Simulation summary

| Crystal | Space group | System | Method | Remark | Result |
|---|---|---|---|---|---|
| Hf5CN4 | I4/mmm | Vac_N^{0} (site 1 of 2), 50-atom supercell | HISS | - | electronic DOS in a window of about ±0.4 eV centered on the Fermi energy 0.224 states/eV per atom |
| CmPd3 | Pm-3m | - | LDA | not the ground state | electronic DOS in a window of about ±0.2 eV centered on the Fermi energy 0.484 states/eV per atom; ⟨vF⟩ 4.405 10⁵ m/s; spin polarization P close to the Fermi level 3.42 %; maximum local spin moment 6.555 μ_B |
| SrCaNI | R-3m | (11-20) surface, thickness t = 7.7 Å | r2SCAN | - | surface energy γ 0.52 J/m² |
| Ta4Nb5 | P-3m1 | - | r2SCAN | - | unit cell dimension a 4.678 Å; unit-cell edge length c 8.557 Å |
| Ti2Sn3Se10 | C2/m | - | HSE06+D3(BJ) | - | calculated energy gap 0.00 eV |
| MgZr3N | Pm-3m | - | r2SCAN | - | electronic DOS in a window of about ±0.4 eV centered on the Fermi energy 0.533 states/eV per atom |
| Ca3ZnO4 | Pmn2_1 | Vac_O^{0} (site 2 of 3), 32-site supercell, all Δμ = 0 relative to the elemental phases | PBEsol | - | energy of formation 5.10 eV |
| Ti3Nb2W2N7 | P3m1 | - | PBEsol | - | electronic DOS in a window of about ±0.4 eV centered on the Fermi energy 0.376 states/eV per atom; polycrystalline shear modulus in the Voigt-Reuss-Hill approximation 217.3 GPa; Young's modulus (Voigt–Reuss–Hill average) 533.6 GPa; elastic constant C11 608.3 GPa; elastic constant C12 211.1 GPa; elastic constant C13 134.5 GPa |
| HfTaNb2S8 | C2/m | sheet, 1 layer | rev-vdW-DF2 | - | electronic DOS in a window of about ±0.2 eV centered on the Fermi energy 0.382 states/eV per atom |
| TaW2Mo | P4mm | (110) surface, thickness t = 9.0 Å | EAM (force field) | - | surface energy γ 2.31 J/m² |
| Mn4FePtNi4 | P4/m | (110) surface, thickness t = 14.1 Å | PET-OMat-S (machine-learned potential) | - | surface energy γ 1.90 J/m² |
| RbIrPoO6 | P312 | (11-20) surface, thickness t = 5.5 Å | LDA | - | WF 5.84 eV |